Simulation summary

- CsRbCdPb (P21/m): DFT (r2SCAN) nearest-neighbour Cd–Pb distance 2.85 Å, nearest-neighbour Rb–Pb distance 3.94 Å, nearest-neighbour Cs–Rb distance 4.04 Å
- CaZn6Ga6 (Immm): DFT (r2SCAN) distance between nearest gallium atoms 2.60 Å, distance between nearest zinc atoms 2.64 Å, nearest-neighbour Zn–Ga distance 2.66 Å, nearest-neighbour Ca–Ga distance 3.15 Å
- Ti8GeSb2 (C2/m): DFT (r2SCAN) nearest-neighbour Ti–Ge distance 2.65 Å, distance between nearest titanium atoms 2.71 Å, nearest-neighbour Ti–Sb distance 2.79 Å
- C15H10O2 (P-1): r²SCAN+rVV10 nearest-neighbour C–H distance 1.08 Å, nearest-neighbour C–O distance 1.23 Å, distance between nearest carbon atoms 1.37 Å
- C3H5F5N2Ti (P-1): r²SCAN+rVV10 nearest-neighbour N–H distance 1.02 Å, nearest-neighbour C–H distance 1.07 Å, nearest-neighbour Ti–F distance 1.81 Å, nearest-neighbour H–F distance 1.84 Å
- SrPdGa2Si (Imm2): DFT (r2SCAN) nearest-neighbour Pd–Si distance 2.50 Å, nearest-neighbour Ga–Si distance 2.52 Å, nearest-neighbour Sr–Ga distance 3.25 Å
- NbRh2Pt (P4/mmm): DFT (r2SCAN) nearest-neighbour Nb–Rh distance 2.75 Å, nearest-neighbour Rh–Pt distance 2.75 Å
- MgSb2H4F16 (P-1): r²SCAN+rVV10 nearest-neighbour H–F distance 0.95 Å, nearest-neighbour Sb–F distance 1.86 Å, nearest-neighbour Mg–F distance 1.97 Å
- SrCaMgBr6 (P-31c): r²SCAN+rVV10 nearest-neighbour Mg–Br distance 2.68 Å, nearest-neighbour Ca–Br distance 2.87 Å, nearest-neighbour Sr–Br distance 3.05 Å
- FrLaZnSe3 (Cmcm): r²SCAN+rVV10 nearest-neighbour Zn–Se distance 2.43 Å, nearest-neighbour La–Se distance 2.98 Å, nearest-neighbour Fr–Se distance 3.70 Å
- Tb2FeSi2 (C2/m): DFT (r2SCAN) nearest-neighbour Fe–Si distance 2.39 Å, distance between nearest silicon atoms 2.49 Å, nearest-neighbour Tb–Si distance 2.91 Å
- CoSiF6·6H2O (P-1): r²SCAN+U+rVV10 nearest-neighbour H–O distance 0.97 Å, nearest-neighbour Si–F distance 1.69 Å, nearest-neighbour Co–O distance 2.08 Å
- CaMn2O6 (C2/m): r²SCAN+U nearest-neighbour Mn–O distance 1.85 Å, nearest-neighbour Ca–O distance 2.33 Å
- LiCdNbO4 (Cmcm): DFT (r2SCAN) nearest-neighbour Nb–O distance 1.84 Å, nearest-neighbour Li–O distance 1.92 Å, nearest-neighbour Cd–O distance 2.27 Å
- ThCr2Si2-type YbIr2Si2: DFT (r2SCAN) nearest-neighbour Ir–Si distance 2.39 Å, nearest-neighbour Yb–Si distance 3.12 Å
- Ba2MnZrS5 (Cmc21): r²SCAN+rVV10 nearest-neighbour Mn–S distance 2.32 Å, nearest-neighbour Zr–S distance 2.47 Å, nearest-neighbour Ba–S distance 3.04 Å